| crystal | case | theory | remark | result |
|---|---|---|---|---|
| hydroxylated α-cristobalite SiO2(101) (single silanols, 4.9 OH/nm²) | band of the antisymmetric Si-Cl stretch of Cl bonded to Si (2 modes per cell) at the reacting site after the step O-SiMe3* + SiCl4 → O-SiCl3* + SiMe3Cl (earlier: SiMe3(NMe2) binds at O-H and loses NMe2 as HNMe2), 1.6 nm² supercell | HSE06-D3(BJ) | the product may have lower forms | d_avg of the bonds involved in the stretching mode 2.022 Å |
| HfO2(-111) (monoclinic, hydroxylated, terminal OH 2.3/nm², bridging OH 2.3/nm²) | band of the Hf-O stretch of OH bonded to Hf (mixed with the torsion of OH bonded to Hf; one mode per cell) at the reacting site before the step O-H* + GaEt3 → O-GaEt2* + C2H6, 1.3 nm² supercell | GGA-PBEsol | - | d_avg of the bonds involved in the stretching mode 2.049 Å |
| otherwise H-covered Si(110) | band of the Si-H stretch of SiH bonded to Ge and two Si (one mode per cell) at the reacting site after the step AsH3(g) → AsH2* + H* (at two bonded surface atoms (bare Ge and bare Ge)), 1.3 nm² cell | rev-vdW-DF2 | the product may have lower forms | d_avg of the bonds involved in the stretching mode 1.507 Å |
| a-InGaZnO4 terminated by OH at an areal density of 6.9 nm⁻² | band of the O-H stretch of OH bonded to Ga and In (one mode per cell) at the reacting site before the step O-SiH2(NEt2)* + H2O → O-SiH2(OH)* + HNEt2 (earlier: SiH2(NEt2)2 binds at O-H and loses NEt2 as HNEt2), 1.2 nm² supercell | r2SCAN+rVV10 | one small patch, and a learned potential made the glass | d_avg of the bonds involved in the stretching mode 0.962 Å; bond-parallel Cartesian force constant k∥ between the two bonded atoms 50.0 eV/Å² |
| clean (110) surface of molybdenum | band of the C-H stretch of CH3 bonded to C (the lower in wavenumber of 2 such; one mode per cell) at the reacting site before the step Et* + H* → C2H6 (earlier: C2H6 dissociates at a bond to H), 1.1 nm² supercell | r2SCAN+rVV10 | - | d_avg of the bonds involved in the stretching mode 1.153 Å; bond-parallel Cartesian force constant k∥ between the two bonded atoms 16.2 eV/Å² |